Q: What does PET-OMat-S (machine-learned potential) give for Ti1 W4 (space group #12)?
A: The lowest zone-centre optic mode frequency (negative when imaginary) is 122.8 cm-1.